rhombohedral Rb$_3$WO$_3$F$_3$ in R3, No. 146, in the K$_3$WO$_3$F$_3$ lattice by DFT-LDA -> calculated lowest direct bandgap 4.694 eV
trigonal NaLi$_2$AcP$_2$ in P$\bar{3}$m1, No. 164, under biaxial strain of -1.5% in the (0001) plane by r²SCAN -> calculated lowest direct bandgap 1.493 eV